Calculated properties

Q: What does DFT (PBEsol) give for a substitutional Nb impurity at the vanadium site (Nb(V)) (site 2 of 2) in Mo8 V3 [No. 12] (sublattice concentration 1/9)?
A: The ΔE_sub is 0.18 eV.

Q: What does rev-vdW-DF2 give for a substitutional Cd impurity at the Ta site (Cd(Ta)) in As1 Ta1 [No. 109] (sublattice concentration 1/18) (remark: doubtful: it includes the strain energy of another functional's geometry)?
A: The ΔE_sub is 3.24 eV.

Q: What does hybrid DFT (HSE06) give for a substitutional B impurity at the C site (B(C)) in C1 Ge5 Si2 [No. 35] (sublattice concentration 1/4) (remark: doubtful: it includes the strain energy of another functional's geometry)?
A: The ΔE_sub is -1.22 eV.

Task: estimate the mBEEF result for a substitutional Bi impurity at the Zr site (Bi(Zr)) in Mo2 S8 W1 Zr1 [No. 156] (sublattice concentration 1/4) (remark: doubtful: it includes the strain energy of another functional's geometry).
Answer: ΔE_sub 5.94 eV

Q: What does hybrid DFT (HSE06) give for a substitutional S impurity at the Te site (S(Te)) in stannite-type Cu2ZnSiTe4 (sublattice concentration 1/16)?
A: The ΔE_sub is -0.39 eV.

Q: What does DFT (r2SCAN) give for a substitutional Pb impurity at the Zn site (Pb(Zn)) in pyrite-type ZnO2 (sublattice concentration 1/16)?
A: The ΔE_sub is 2.16 eV.

Q: What does SevenNet-0 (machine-learned potential) give for a substitutional Mg impurity at the Zn site (Mg(Zn)) (14-fold site) in Fe1 Y4 Zn3 [No. 123] (sublattice concentration 1/12)?
A: The ΔE_sub is 0.50 eV.

Task: estimate the N12 result for a substitutional Pb impurity at the Ti site (Pb(Ti)) (3-fold site) in ε-TiO (sublattice concentration 1/18) (remark: doubtful: it includes the strain energy of another functional's geometry).
Answer: ΔE_sub 4.79 eV

Q: What does hybrid DFT (HSE06) give for a substitutional Ir impurity at the Rh site (Ir(Rh)) in Mn1 Rh1 Si1 [No. 62] (sublattice concentration 1/8)?
A: The ΔE_sub is 0.16 eV.

Q: What does DFT (PBEsol) give for a substitutional As impurity at the Ge site (As(Ge)) in half-Heusler VCoGe (sublattice concentration 1/8)?
A: The ΔE_sub is 0.06 eV.

Q: What does DFT (LDA) give for Al substituting for Co in ScCo2ZnGe2 [P-3m1] (1 in 12) (remark: doubtful: it includes the strain energy of another functional's geometry)?
A: The ΔE_sub is 1.02 eV.

Q: What does PET-OMat-S (machine-learned potential) give for a substitutional Nb impurity at the Hf site (Nb(Hf)) (site 1 of 2) in Ca1 Hf4 S8 [No. 166] (sublattice concentration 1/8)?
A: The ΔE_sub is 1.74 eV.

Task: estimate the MS1 result for a substitutional W impurity at the Nb site (W(Nb)) in B1 Nb4 Si1 [No. 124] (sublattice concentration 1/16) (remark: doubtful: it includes the strain energy of another functional's geometry).
Answer: ΔE_sub 0.49 eV

Task: estimate the rev-vdW-DF2 result for a substitutional Cd impurity at the Ti site (Cd(Ti)) in epsilon-Ti2N [No. 136] (sublattice concentration 1/16) (remark: doubtful: it includes the strain energy of another functional's geometry).
Answer: ΔE_sub 3.99 eV

Task: estimate the DFT (PBEsol) result for a substitutional Ga impurity at the Zn site (Ga(Zn)) in Ca1 O5 Te1 Zn1 [No. 15] (sublattice concentration 1/4).
Answer: ΔE_sub -0.32 eV

Q: What does PBEsol+D3(BJ) give for Sb substituting for Se in AgCuIn2Se4 [I-42m] (1 in 16) (remark: doubtful: it includes the strain energy of another functional's geometry)?
A: The ΔE_sub is 1.35 eV.